Formula	Symmetry	System	Method	Remark	Result
TaNbGaC	P63mc	(10-11) surface, ending in Nb over C and, on the other side, ending in Ga over Nb and C	DFT (r2SCAN)	-	mean surface energy γ 2.29 J/m^2; mean surface stress (f<sub>xx</sub> + f<sub>yy</sub>)/2 (tension positive) 2.0 N/m
wurtzite GaN	P63mc	Ge on Ga's site next to interstitial F	hybrid DFT (HSE06)	-	metastable (2+/1+) charge transition level above the VBM 0.24 eV; metastable (2+/1+) charge transition level below the CBM 2.96 eV; metastable (1+/0) charge transition level above the VBM 0.18 eV; metastable donor ionization energy (1+/0) 3.01 eV
ilmenite-type cadmium metagermanate	-	neutral germanium vacancy (V<sub>Ge</sub>), germanium-rich environment	DFT (r2SCAN)	-	E<sub>f</sub> 10.22 eV
Ba2 O9 V3	P2<sub>1</sub>, monoclinic	(10-1)-oriented surface, terminated by O (out of BaO) over Ba (out of BaO) and O	DFT (r2SCAN)	-	occupied surface-state level above the bulk VBM 0.33 eV; half the trace of the surface stress tensor (tensile positive) 0.7 N/m
Br12 C1 Sc7	R3, rhombohedral	(13-41)-oriented surface, terminated by 3 Br (out of CBr<sub>12</sub>) over 3 Sc, CBr<sub>9</sub> (out of CBr<sub>12</sub>) and 3 Sc, from the bulk band edges	r2SCAN+rVV10	-	ionisation energy 4.43 eV
Lu1 O4 Y1	Cm, monoclinic	yttrium vacancy (V<sub>Y</sub>)	r2SCAN with HSE06 band edges	further charges may be stable	luminescence band width at room temperature for capture of an electron by the defect with charge -2 0.80 eV
Ge1 Mg6 O8	Fm-3m, cubic	aluminum replacing germanium (Al<sub>Ge</sub>)	hybrid DFT (HSE06)	further charges may be stable	acceptor ionization energy (0/1-) 1.02 eV; (0/1-) charge transition level below the CBM 5.16 eV
Cu1 Er1 Sn1	P6<sub>3</sub>/mmc, hexagonal	(21-30)-oriented surface, terminated by half a plane of Er over CuSn	DFT (r2SCAN)	-	outward shift δz of outer Er atoms with respect to mid-slab -0.34 Å
Gd3 Sn7	Cmmm, orthorhombic	(110)-oriented surface, terminated by half a plane of Sn over Sn and Gd	DFT (r2SCAN)	-	sphere-integrated magnetisation of the outermost gadolinium atoms 7.19 μ_B
Ga2S3	Imm2	Cr on Ga's site	r2SCAN with HSE06 band edges	-	zero-phonon line (ZPL) for hole capture at q = -1 1.36 eV; Franck-Condon shift d<sub>FC</sub> for capture of a hole by a center of charge -1 0.36 eV; average phonon energy ⟨ħω⟩ for hole trapping at a defect of charge -1 34 meV; lower bound on the HR factor for hole capture at charge -1 10.6; classical barrier for nonradiative hole capture in charge state -1 0.68 eV; emission maximum assuming radiative hole capture by a center of charge -1 1.00 eV
Cd3 Hg1 Te4	P-4m2, tetragonal	cadmium self-interstitial (Cd<sub>i</sub>)	r2SCAN+rVV10 with HSE06 band edges	-	(2+/1+) charge transition level above the VBM 1.09 eV; (2+/1+) charge transition level below the CBM 0.03 eV; donor ionization energy (1+/0) 0.01 eV
ZrO2	Pca21	(110) surface, ending in 2 O over O, from the bulk band edges	hybrid DFT (HSE06)	-	ionisation energy 6.89 eV
Li2TaNbO6	R3	Ti on Nb's site	hybrid DFT (HSE06)	-	(3+/2+) charge transition level above the VBM 1.22 eV; (3+/2+) charge transition level below the CBM 3.93 eV
Cd1 Cu2 Ge1 S2 Te2	C2, monoclinic	lithium replacing cadmium (Li<sub>Cd</sub>)	hybrid DFT (HSE06)	-	acceptor ionization energy (0/1-) 0.04 eV; (0/1-) charge transition level below the CBM 1.01 eV
Cu3 O19 Ta7	P6<sub>3</sub>/m, hexagonal	(0001)-oriented surface, terminated by half a plane of O over O	DFT (r2SCAN)	-	half the trace of the surface stress tensor (tensile positive) 2.5 N/m
Ge2 Mn2 U1	I4/mmm, tetragonal	(103)-oriented surface, terminated by Mn over Ge	DFT (r2SCAN)	-	outward shift δz of outer Mn atoms with respect to mid-slab -0.16 Å